Crystal	System	Functional	Remark	ε$_∞$,aa	ε$_∞$ along b	Optical dielectric constant along the c axis
LaLuO$_3$ crystallized in a perovskite lattice	(111) film at 0% biaxial strain, space group Pnma, pseudocubic axes a ≤ b ≤ c	r²SCAN+rVV10	not checked against measurements; from finite fields, so perhaps 2-3% low	4.33	4.33	4.15
rutile TiO$_2$ supercell (16 formula units) with 1 Ga substituting for Ti and 1 Cl for O	lowest-energy arrangement identified, zero stress, space group Cm (No. 8), axes of the ideal rutile cell with a ≤ b	PBEsol on r²SCAN+rVV10 geometries	this method missed its lab check; the rutile cell can't hold a distortion that may lower it	6.70	6.70	8.15
16-formula-unit rock-salt MgO supercell with 2 B_Mg and 1 V_Mg	lowest arrangement found, stress-free, space group Fmm2, pseudocubic axes a ≤ b ≤ c	GGA-PBEsol	the same calculation in PBEsol on the r2SCAN+rVV10 structure missed its lab check	3.08	3.08	3.11
a (001) superlattice of anatase TiO2 and HfO2	5 and 1 cation planes in turn, stress-free, space group C2, the ideal anatase cell's axes a ≤ b	PBEsol on r²SCAN+rVV10 geometries	this method missed its lab check	6.42	6.42	5.76
anatase TiO2 with 2 Mg for Ti and 4 Sb for Ti in 12 formula units	lowest arrangement found, stress-free, space group P-1, the ideal anatase cell's axes a ≤ b	LDA	the same calculation in PBEsol on the r2SCAN+rVV10 structure missed its lab check	4.85	4.93	4.85